First-principles data

1. BN (boron nitride) in F-43m, interstitial Fe, net charge -1, 1 unpaired e⁻, 1E20 defects/cc, free-carrier scattering omitted: r2SCAN + T-matrix and Boltzmann transport (remark: this method missed its lab check on dopants that give free carriers; the defect's scattering is probably a little low; leaves out scattering by the defect's spin or reorientation; may not be converged in the phonon mesh) lattice thermal conductivity κL at 200 K 344 W/(m K), lattice thermal conductivity κL at 400 K 201 W/(m K), lattice thermal conductivity κL at 600 K 179 W/(m K)
2. B3 aluminum phosphide, B substitutional on P, charge state 0, 2 unpaired spins, defect concentration 1e20 cm⁻³: r2SCAN + T-matrix and Boltzmann transport (remark: this method missed its lab check; leaves out scattering by the defect's spin or reorientation; rough, as its electronic state depends on the k-points) lattice thermal conductivity κL at 200 K 63.1 W/(m K), lattice thermal conductivity κL at 400 K 37.6 W/(m K), lattice thermal conductivity κL at 600 K 27.1 W/(m K)
3. GaAs (gallium arsenide), Cr substitutional on Ga, charge state 0, 3 unpaired spins, defect concentration 1e20 cm⁻³: HSE06 (partly with r2SCAN force constants) + T-matrix and Boltzmann transport (remark: the same calculation in r2SCAN missed its lab check; leaves out scattering by the defect's spin or reorientation; rough, as its electronic state depends on the k-points; rough, as an atom is too loosely held to be harmonic) lattice thermal conductivity κL at 200 K 20.7 W/(m K), lattice thermal conductivity κL at 400 K 13.8 W/(m K), lattice thermal conductivity κL at 600 K 10.2 W/(m K)
4. C (carbon) in Fd-3m, substitutional Te atom, net charge +1, 1 unpaired e⁻, 1E20 defects/cc, free-carrier scattering omitted: r2SCAN + T-matrix and Boltzmann transport (remark: this method missed its lab check on dopants that give free carriers; leaves out scattering by the defect's spin or reorientation) lattice thermal conductivity κL at 200 K 474 W/(m K), lattice thermal conductivity κL at 400 K 342 W/(m K), lattice thermal conductivity κL at 600 K 327 W/(m K)
5. monoclinic hafnium oxide in P2_1/c, Cr substitutional on Hf, charge state -1, 3 unpaired electrons, free-carrier scattering neglected, defect concentration 1 × 10²⁰ cm⁻³, directionally averaged: r2SCAN + T-matrix and Boltzmann transport (remark: this method missed its lab check on dopants that give free carriers; the defect's scattering is probably a little low; leaves out scattering by the defect's spin or reorientation; the host's anharmonic force constants fit less well than usual) lattice thermal conductivity κL at 200 K 18.4 W/(m K), lattice thermal conductivity κL at 400 K 8.87 W/(m K), lattice thermal conductivity κL at 600 K 6.05 W/(m K)
6. MgO (magnesium oxide), interstitial C, q = +4, defect density 1×10²⁰ cm⁻³, without phonon-carrier scattering: r2SCAN + T-matrix and Boltzmann transport (remark: this method missed its lab check on dopants that give free carriers; the defect's scattering is probably a little low) lattice thermal conductivity κL at 200 K 46.1 W/(m K), lattice thermal conductivity κL at 400 K 26.1 W/(m K), lattice thermal conductivity κL at 600 K 18.4 W/(m K)
7. beta-silicon nitride, interstitial Au, q = +1, defect density 1×10²⁰ cm⁻³, without phonon-carrier scattering, orientational average: r2SCAN + T-matrix and Boltzmann transport (remark: this method missed its lab check on dopants that give free carriers; the defect's scattering is probably a little low; this method makes the pure crystal's conductivity far too high) lattice thermal conductivity κL at 200 K 163 W/(m K), lattice thermal conductivity κL at 400 K 88.6 W/(m K), lattice thermal conductivity κL at 600 K 59.1 W/(m K)
8. alpha-gallium oxide in R-3c, Zn substitutional on Ga, charge state +1, 2 unpaired electrons, free-carrier scattering neglected, defect concentration 1 × 10²⁰ cm⁻³, directionally averaged: r2SCAN + T-matrix and Boltzmann transport (remark: this method missed its lab check on dopants that give free carriers; the defect's scattering is probably a little low; leaves out scattering by the defect's spin or reorientation; the change in the bonds probably reaches beyond the atoms calculated; sensitive to a small gap between the defect's levels) lattice thermal conductivity κL at 200 K 25.0 W/(m K), lattice thermal conductivity κL at 400 K 11.1 W/(m K), lattice thermal conductivity κL at 600 K 7.30 W/(m K)
9. β-silicon carbide, Cr substitutional on C, defect charge +2, 2S = 2, off-center Cr (vacancy-interstitial-like geometry), n_def = 1×10²⁰ cm⁻³, phonon-carrier scattering not included: HSE06 (partly with r2SCAN force constants) + T-matrix and Boltzmann transport (remark: the same calculation in r2SCAN missed its lab check on dopants that give free carriers; the defect's scattering is probably a little low; leaves out scattering by the defect's spin or reorientation; may not be converged in the phonon mesh; from a small supercell, whose images affect the defect strongly; the force constants are rough) lattice thermal conductivity κL at 200 K 208 W/(m K), lattice thermal conductivity κL at 400 K 132 W/(m K), lattice thermal conductivity κL at 600 K 101 W/(m K)
10. zinc-blende boron arsenide, S substitutional on As, charge-neutral paramagnetic centers with 1 unpaired electron, N_def = 1×10^20 cm^-3: r2SCAN + T-matrix and Boltzmann transport (remark: this method missed its lab check; leaves out scattering by the defect's spin or reorientation) lattice thermal conductivity κL at 200 K 227 W/(m K), lattice thermal conductivity κL at 400 K 144 W/(m K), lattice thermal conductivity κL at 600 K 116 W/(m K)
11. rutile tin dioxide, Cr substitutional on Sn, charge q = 0, 2S = 2, n_def = 1×10²⁰ cm⁻³, direction-averaged: PBEsol (partly with r2SCAN force constants) + T-matrix and Boltzmann transport (remark: the same calculation in r2SCAN missed its lab check; leaves out scattering by the defect's spin or reorientation; sensitive to a small gap between the defect's levels) lattice thermal conductivity κL at 200 K 48.9 W/(m K), lattice thermal conductivity κL at 400 K 23.6 W/(m K), lattice thermal conductivity κL at 600 K 15.5 W/(m K)
12. AlAs (aluminum arsenide), Ta substitutional on Al, q = +2, defect density 1×10²⁰ cm⁻³, without phonon-carrier scattering: r2SCAN + T-matrix and Boltzmann transport (remark: this method missed its lab check on dopants that give free carriers; the defect's scattering is probably a little low) lattice thermal conductivity κL at 200 K 33.8 W/(m K), lattice thermal conductivity κL at 400 K 21.5 W/(m K), lattice thermal conductivity κL at 600 K 16.3 W/(m K)
13. α-alumina in R-3c, interstitial Ni, neutral defects, 1 × 10²⁰ cm⁻³, directionally averaged: r2SCAN + T-matrix and Boltzmann transport (remark: this method missed its lab check) lattice thermal conductivity κL at 200 K 37.1 W/(m K), lattice thermal conductivity κL at 400 K 19.7 W/(m K), lattice thermal conductivity κL at 600 K 13.9 W/(m K)
14. GaSb (gallium antimonide), vacancy on Ga's site, q = -3, defect density 1×10²⁰ cm⁻³, without phonon-carrier scattering: r2SCAN + T-matrix and Boltzmann transport (remark: this method missed its lab check on dopants that give free carriers; the defect's scattering is probably a little low; a lower structure may have been missed; this charge state may not be the stable one) lattice thermal conductivity κL at 200 K 16.1 W/(m K), lattice thermal conductivity κL at 400 K 10.4 W/(m K), lattice thermal conductivity κL at 600 K 7.81 W/(m K)
15. ZnTe (zinc telluride), O substitutional on Te, neutral charge state, relaxed off-site O, defect density 1e20 cm^-3: HSE06 (partly with r2SCAN force constants) + T-matrix and Boltzmann transport (remark: the same calculation in r2SCAN missed its lab check) lattice thermal conductivity κL at 200 K 10.6 W/(m K), lattice thermal conductivity κL at 400 K 6.61 W/(m K), lattice thermal conductivity κL at 600 K 4.75 W/(m K)